Simulation summary

## AlN(101̄0) (clean surface), surface Al atom (bonded to 4 N, and to W of the adsorbate; 1.1 Å below the adsorbate-free surface's top heavy atom) beside reacted W(NtBu)2(NMe2)2 (split into C10H24N3W (on Al and N) and C2H6N (on Al)), coverage 0.59 per nm²
HSE06 ΔSCF on r²SCAN+rVV10 geometries results
remark: its lab check passed, but had no case like this; other products may be lower
XPS chemical shift of Al 2p3/2 from the substrate component: 0.16 eV